Calculated properties

* Rb2KIrCl6 (P-3m1): hybrid DFT (HSE06) calculated least direct gap 3.61 eV, calculated band gap with spin-orbit coupling 3.41 eV, calculated least direct gap with spin-orbit coupling 3.41 eV
* CoZn$_{2}$Al$_{6}$ (P$\bar{6}$2m): DFT (r2SCAN) nearest neighbours (Co–Al) 2.43 Å, nearest neighbours (Zn–Al) 2.61 Å
* AgPF6 (R-3): DFT (r2SCAN) elastic constant (C15) 7.2 GPa
* LaRh$_{2}$SnP (P4/nmm): DFT (r2SCAN) elastic constant (C11) 215 GPa, elastic constant (C12) 81.6 GPa, elastic constant (C13) 93.3 GPa, elastic constant (C33) 184 GPa, elastic constant (C44) 52.9 GPa, elastic constant (C66) 52.9 GPa
* Pt$_{2}$Ag$_{3}$Au$_{4}$ (C2/m): DFT (r2SCAN) volume 16.9 Å³/atom
* ScRh$_{3}$Sb$_{2}$ (C2/m): DFT (r2SCAN) mean Bader basin volume (Sc) 11.9 Å³, mean Bader basin volume (Rh) 19.1 Å³, mean Bader basin volume (Sb) 20.6 Å³
* NaHg$_{5}$ (Cmmm): DFT (r2SCAN) states at the Fermi level per eV per atom of its element (Hg 5d) 0.006
* C$_{10}$H$_{15}$ClN$_{4}$O$_{4}$ (P2$_{1}$): r2SCAN+rVV10 field gradient Vzz (Cl) 33.9 ×10²¹ V/m², field gradient's asymmetry (Cl) 0.05, quadrupole coupling size (Cl) 67.0 MHz, highest NQR line (Cl) 33.5 MHz
* GdYO$_{2}$ (R$\bar{3}$m): DFT (r2SCAN) (remark: metallic, and in good metals electrons carry most of the heat) bulk over shear modulus 2.15, longitudinal sound speed 5.32 km/s, transverse sound speed 2.85 km/s, mean sound speed 3.18 km/s, Debye temperature 360 K, minimum lattice thermal conductivity 0.88 W/(m K)
* B2 TaRu: DFT (r2SCAN) site moments (Ta) 0.05 μB, site moments (Ru) 0.51 μB
* β-manganese monoboride: DFT (r2SCAN) permittivity at 633 nm (ε1) 0.45, permittivity at 633 nm (ε2) 27
* CaPt$_{2}$Si$_{2}$ (I4/mmm): DFT (r2SCAN) reflectance (450 nm) 38 %, reflectance (550 nm) 58 %, reflectance (633 nm) 60 %, reflectance (650 nm) 61 %